Computed values

Ni2Al3 [#164], osmium diffusion via vacancies, on Ni's site, paired with a vacancy of Ni, rich limits set by the pure elements or spontaneous vacancies, ignoring other compounds; RPBE on r2SCAN geometries (remark: the same calculation in r2SCAN missed its lab check; diffusion in real samples may be far faster); diffusion activation energy at the equilibrium vacancy concentration under Ni-rich conditions: 4.63 eV; diffusion activation energy at the equilibrium vacancy concentration under Al-rich conditions: 3.14 eV
niobium nitride (NbN) [#187], zinc diffusion via vacancies, on Nb's site, paired with a vacancy of Nb, rich limits set by the pure elements or spontaneous vacancies, ignoring other compounds; PBEsol on r2SCAN geometries (remark: the same calculation in r2SCAN missed its lab check; diffusion in real samples may be far faster); diffusion activation energy at the equilibrium vacancy concentration under Nb-rich conditions: 5.69 eV; diffusion activation energy at the equilibrium vacancy concentration under N-rich conditions: 3.03 eV
titanium silicon carbide (Ti3SiC2) [#194], potassium diffusion via vacancies, on Si's site, paired with a vacancy of Si; optB86b-vdW on r2SCAN geometries (remark: the same calculation in r2SCAN missed its lab check; diffusion in real samples may be far faster); equilibrium-vacancy diffusion activation energy with μ_Si set to bulk Si: 3.25 eV
W [Im-3m], Rh migration by the vacancy mechanism, on W's site, paired with a vacancy of W; RPBE on r2SCAN geometries (remark: the same calculation in r2SCAN missed its lab check on differences between solutes); intrinsic diffusion activation energy (equilibrium vacancies): 4.29 eV; activation energy of diffusion at a fixed vacancy concentration: 1.05 eV